Calculated properties

According to r²SCAN, Tm2MgGe2 [P4/mbm] has a heat of formation of -0.85 eV per atom.
According to r²SCAN, Y4AlSe3 [Pm-3m] has a heat of formation of -1.64 eV per atom.
According to r²SCAN, YMgCu [P-62m] has a heat of formation of -0.20 eV per atom.
At the r²SCAN level, Sc3ZrO [P4/mmm] shows a heat of formation of -1.18 eV per atom.
At the r2SCAN+U level, MnGeF6 [R-3] shows a heat of formation of -2.82 eV per atom.
At the r2SCAN+U+rVV10 level, Cu5NiCl12 [C2/m] shows a heat of formation of -0.79 eV per atom.
According to r2SCAN+rVV10, Cm(H2PO2)3·H2O [P-1] has a heat of formation of -1.49 eV per atom.
At the r²SCAN level, TiNb2Si6 [C222] shows a heat of formation of -0.54 eV per atom.
According to r²SCAN, BaSi6 [Im-3m] has a heat of formation of -0.12 eV per atom.
According to r²SCAN, Ba8MgGa2 [Imm2] has a heat of formation of -0.16 eV per atom.
At the r²SCAN level, SrCaPtAu [F-43m] shows a heat of formation of -0.82 eV per atom.
According to r2SCAN+U, Ca2FePdO6 [P21/c] has a heat of formation of -1.96 eV per atom.
At the r²SCAN level, Ti4MnPd [P4/mmm] shows a heat of formation of -0.23 eV per atom.
According to r2SCAN+U, MnAlO4 [I4_1md] has a heat of formation of -2.21 eV per atom.
According to r²SCAN, WCrB [Pmma] has a heat of formation of -0.28 eV per atom.
At the r2SCAN+rVV10 level, Rb2LiPCl6 [Fm-3m] shows a heat of formation of -1.64 eV per atom.